First-principles data

| Crystal | Case | Method | Remark | Result |
|---|---|---|---|---|
| Si3H8_ad → SiH3SiH2_ad + SiH3_ad on I-precovered Mo3Si(110) (Si-term., 5.9 I_ad/nm²) | 1.35 nm² cell | rev-vdW-DF2 | this method missed its lab check on clean surfaces' barriers; an adsorbed state may be short-lived; the layer rearranges into a higher form than its reference, and a lower one may exist; no saddle, and the path may rise further | E_max(proposed path) − E(separately adsorbed products) 1.08 eV |
| bond scission SiH2Cl2* → SiHCl2* + H* on Ru/Si-terminated CsCl-structure RuSi(110) bearing 16.5 Ru per nm² | 0.97 nm² cell | RPBE//rev-vdW-DF2 | the surface itself rearranges; the program warned about an electronic state; an adsorbed state may be short-lived; no saddle was found on the path; further bonds break past the saddle; the top lies below the separated reactants or products | E_max(proposed path) − E(separately adsorbed products) 1.77 eV |
| Si3H8* → SiH3SiH2SiH2* + H* on NiSi(111) (Ni/Si-terminated) with 0.6 nm⁻² of preadsorbed 1,4-diisopropyl-1,4-diazabutadiene | 1.54 nm² cell, iPr-dad: 1,4-diisopropyl-1,4-diazabutadiene | r²SCAN+rVV10//rev-vdW-DF2 | the same calculation in rev-vdW-DF2 missed its lab check on clean surfaces' barriers; getting through the layer probably has a higher barrier; no saddle, as the path falls straight to the products; the top lies below the separated reactants or products | E_max(proposed path) − E(separately adsorbed products) 1.30 eV; peak energy of the proposed reaction pathway with respect to the gaseous reactant -0.91 eV |